According to r2SCAN+rVV10, NdOBr (P4/nmm) (face: (0 0 1)) has an A({001})/A_total from the Wulff construction of 66 %.
According to DFT (r2SCAN), Ca₅Ge₃H (I4/mcm) has an A({001})/A_total from the Wulff construction of 0.0 %.
At the r2SCAN+U level, Cd₂Mg₅NiO₈ (P4/mmm) (face: (0 0 1)) shows an A({001})/A_total from the Wulff construction of 36 %.
According to r2SCAN+rVV10, ordered HgSn₀.₅Ge₀.₅As₂ (I4̄) has an A({001})/A_total from the Wulff construction of 0.0 %.
According to DFT (r2SCAN), CdGeIn₂N₄ (I4̄2m) has an A({001})/A_total from the Wulff construction of 0.0 %.
According to r2SCAN+rVV10, CaCu₂S₄Si (I4̄2m) (face: (0 0 1)) has an A({001})/A_total from the Wulff construction of 24 %.
According to DFT (r2SCAN), CuMg₄O₅ (I4/mmm) has an A({001})/A_total from the Wulff construction of 31 %.
At the r2SCAN+D4 level, BiSb₄Te₂ (R3̄m) (face: (0 0 1)) shows an A({001})/A_total from the Wulff construction of 15 %.
At the DFT (PBEsol) level, La₃Sb₂Te₃ (P6₃/mcm) (face: (0 0 1)) shows an A({001})/A_total from the Wulff construction of 23 %.
At the DFT (r2SCAN) level, C₃Li₂Sr (I4/mmm) (face: (0 0 1)) shows an A({001})/A_total from the Wulff construction of 4 %.
At the DFT (r2SCAN) level, BiNdSb₄Sc₄ (I4/m) (face: (0 0 1)) shows an A({001})/A_total from the Wulff construction of 37 %.
At the DFT (r2SCAN) level, Mn2FeB2 (P4/mbm) shows an A({001})/A_total from the Wulff construction of 4 %.